{"formula": "CuPt-ordered InSb0.5As0.5(11-20) surface", "sg": "R3m", "case": "slab thickness = 4.4 Å", "xc": "DFT-LDA", "electron affinity [eV]": 3.9}
{"formula": "Ti2N2O", "sg": "Cmc21", "xc": "GGA-PBEsol", "V/N [Å^3/atom]": 16}
{"formula": "Mn2Fe3(010) surface", "sg": "Fmmm", "case": "slab thickness = 3.9 Å", "xc": "optB88-vdW", "remark": "doubtful", "density of electronic states g(E) within roughly 0.2 eV on either side of the Fermi level [states/eV per atom]": 1.030, "degree of spin polarisation around EF [%]": -13.10, "maximum local spin moment [μ_B]": 2.594}
{"formula": "MnP-type IrSi(100) surface", "sg": "Pnma", "case": "slab thickness = 8.3 Å", "xc": "rev-vdW-DF2", "remark": "doubtful: it includes the strain energy of another functional's geometry", "surface energy σ [J m-2]": 2.9}
{"formula": "InAl5N6", "sg": "Cm", "case": "Ga substituting for Al (site 4 of 5), 1 in 10", "xc": "DFT-LDA", "substitution energy E_sub [eV]": 1.8}
{"formula": "InAlN2", "sg": "Cm", "case": "neutral In vacancy (site 1 of 3), 36-atom cell", "xc": "GGA-PBEsol", "total magnetic moment per cell [μ_B]": 3.001}
{"formula": "Sr2HfTiO6", "sg": "Fm-3m", "xc": "PBE+U", "remark": "doubtful: the cell and its end members may not have kept one structure", "SrTiO3–SrHfO3 mixing energy (Pm-3m endmembers as reference) [meV/atom]": 1.524}
{"formula": "HfAuGa(11-20) surface", "sg": "P-6m2", "case": "slab thickness = 4.5 Å", "xc": "MACE-MPA-0 (machine-learned potential)", "surface energy σ [J m-2]": 1.3}
{"formula": "BN", "case": "substitutional Si impurity at the N site (Si_N) in a sheet, substitution level 1/16", "xc": "DFT-LDA", "total magnetic moment per cell [μ_B]": 1, "maximum local spin moment [μ_B]": 0.773}
{"formula": "In3Al2GaS3Se3", "case": "freestanding sheet", "xc": "r2SCAN meta-GGA", "mean 2D Young's modulus [N/m]": 67.17}
{"formula": "ordered GaAs0.75P0.25", "sg": "P-43m", "case": "substitutional Te impurity at the P site (Te_P), substitution level 1/4", "xc": "MACE-MPA-0+D3(BJ) (machine-learned potential)", "substitution energy E_sub [eV]": 0.3}
{"formula": "3R-MoSSe", "sg": "R3m", "case": "freestanding sheet, 4 monolayers", "xc": "PBE+D3(BJ)", "energy of cleavage [J m-2]": 0.7}
{"formula": "ScVGe2", "sg": "Pmn21", "xc": "PET-OMat-S (machine-learned potential)", "modulus of rigidity (Hill average) [GPa]": 62.12, "VRH-averaged elastic modulus E [GPa]": 157.9}
{"formula": "ScH2Cl(11-20) surface", "sg": "P6/mmm", "case": "slab thickness = 5.4 Å", "xc": "GGA-PBE", "surface energy σ [J m-2]": 0.5}
{"formula": "In3Ga3S2Se4", "sg": "Cm", "case": "freestanding sheet, 1 layer thick", "xc": "PBE+D3", "ionization potential [eV]": 5.9}
{"formula": "Mg3ZnO4", "sg": "Pmm2", "case": "Cl substituting for O (site 3 of 4), 1 in 16", "xc": "DFT-LDA", "remark": "doubtful: it includes the strain energy of another functional's geometry", "substitution energy E_sub [eV]": 4.9}
{"formula": "NbSSe", "sg": "P-6m2", "case": "substitutional Bi impurity at the Se site (Bi_Se), substitution level 1/8", "xc": "DFT-LDA", "density of electronic states g(E) within roughly 0.4 eV on either side of the Fermi level [states/eV per atom]": 0.630}
{"formula": "CsAlO2", "sg": "Fd-3m", "case": "substitutional Zn impurity at the Al site (Zn_Al), substitution level 1/8", "xc": "DFT-LDA", "calculated max. energy gap near EF [eV]": 4.396, "calculated electronic gap between occupied and empty levels [eV]": 0.000}
{"formula": "Na2HCl(11-20) surface", "sg": "R-3m", "case": "slab thickness = 3.7 Å", "xc": "GGA-PBEsol", "ionization potential [eV]": 4.8}
{"formula": "TaNbN(100) surface", "sg": "P4/nmm", "case": "slab thickness = 6.2 Å", "xc": "GGA-PBEsol", "average distance from each atom to its closest neighbor [Å]": 2.097, "z_max − z_min of the slab's atomic positions [Å]": 4.846, "smallest interatomic separation [Å]": 2.016}
{"formula": "Rb2KAsCl5F", "sg": "I4mm", "xc": "GGA-PBEsol", "enthalpy of formation [eV per atom]": -1.7}
{"formula": "ordered In0.25Ga0.75As(010) surface", "sg": "Cm", "case": "slab thickness = 4.1 Å", "xc": "SevenNet-l3i5+D3(BJ) (machine-learned potential)", "surface energy σ [J m-2]": 0.6}
{"formula": "SnSiS2Se2", "sg": "C2", "case": "neutral S vacancy defect (Vac_S), +3% biaxial strain in the (001) plane ({110} in the parent tetragonal cell), 30-atom supercell, referenced to the pure elements", "xc": "PBEsol+D3(BJ)", "remark": "doubtful: it includes the strain energy of another functional's geometry", "formation enthalpy [eV]": 2.0}
{"formula": "rock-salt PbSe", "sg": "Fm-3m", "case": "(001) surface, 15.2 Å film", "xc": "RPBE", "ionization potential [eV]": 4.3}
{"formula": "rhombohedral NiS(11-20) surface", "case": "slab thickness = 4.7 Å", "xc": "GGA-PBE", "density of electronic states g(E) within roughly 0.2 eV on either side of the Fermi level [states/eV per atom]": 0.786}
{"formula": "beta-Sn(110) surface", "case": "slab thickness = 4.2 Å", "xc": "WC", "remark": "doubtful: it includes the strain energy of another functional's geometry", "surface energy σ [J m-2]": 0.6, "expt.": "Sn (I41/amd): mean surface energy 0.68 J/m² (solid at melting point)"}
{"formula": "GaB3Sb4", "sg": "P-43m", "xc": "MACE-MPA-0 (machine-learned potential)", "modulus of rigidity (Hill average) [GPa]": 37.80, "VRH-averaged elastic modulus E [GPa]": 99.26, "elastic stiffness constant C11 [GPa]": 126.2, "elastic stiffness constant C12 [GPa]": 69.55, "elastic stiffness constant C44 [GPa]": 45.87, "Poisson's ratio (Hill)": 0.313}
{"formula": "SrMgO2(001) surface", "sg": "Pnma", "case": "slab thickness = 16.3 Å", "xc": "PBE0@PBE", "calculated smallest direct gap [eV]": 5.155}
{"formula": "W4Ag(110) surface", "sg": "I4/mmm", "case": "slab thickness = 9.1 Å", "xc": "GGA-PBEsol", "surface energy σ [J m-2]": 2.5}
{"formula": "Cd5ZnP2Bi2", "sg": "Cmmm", "xc": "PET-OMat-S (machine-learned potential)", "V/N [Å^3/atom]": 29}
{"formula": "Li2O(111) surface", "sg": "Fm-3m", "case": "slab thickness = 16.0 Å", "xc": "HSE06@PBE", "calculated Eg [eV]": 4.3, "expt.": "bulk Li2O (Fm-3m): band gap 8.0 eV (single crystal)"}
{"formula": "In2GaAlO6", "sg": "R3", "case": "neutral Ga-on-Al antisite, 40-atom cell", "xc": "GGA-PBE", "calculated max. energy gap near EF [eV]": 1.898, "calculated electronic gap between occupied and empty levels [eV]": 1.898}